Simulation summary

HfZn3Al3 (space group R-3m, #166) was studied in HSEsol, where its cell volume per atom equals 17.8 Å³ per atom.
La3InGe (space group Fmmm, #69) was studied in DFT-r2SCAN, where its E_f equals -0.70 eV atom⁻¹.
LiAgC2 (space group P-6m2) was studied in DFT-HSE06, where its calculated min. direct gap equals 3.416 eV.
Within DFT-HSE06, the (10-10) surface plane of Sr2Ni3 (space group P-3m1, #164) (slab thickness = 10.5 Å) (remark: doubtful: the cells may be in different spin or electronic states, so their differences needn't come from the stated change) is found to have an E_vac − E_F of 2.86 eV.
The neutral Bi vacancy (next to 4 Bi, 4 Ca and 4 Sn) in CaSn2Bi2 (space group Cmcm, #63) (30-atom supercell) was studied in DFT-r2SCAN, where its average DOS within approximately ±0.4 eV of the Fermi level equals 0.450 states/eV per atom.
Within DFT-r2SCAN, the (100) surface plane of BaAu3Ge (space group I4mm, #107) (slab thickness = 4.7 Å) is found to have an average DOS within approximately ±0.2 eV of the Fermi level of 0.595 states/eV per atom.
Within DFT-r2SCAN, neutral Au on the Ge site (site 1 of 2) in Y8AuGe5 (space group I-4, #82) (28-atom supercell, elemental reference states) is found to have an energy of formation of 1.02 eV.
Within DFT (LDA), a Ta substitutional on Hf (site 1 of 3) in Hf3SnO8 (space group P2, #3) (substitution level 1/6) is found to have a calculated largest gap near E_F of 3.088 eV and a calculated energy of the lowest unoccupied state relative to the highest occupied state of 0.000 eV.